Calculated properties

When orthorhombic phosphoryl nitride (space group I2_12_12_1, no. 24) is calculated with r2SCAN, the average volume per atom is 12 Å3/atom.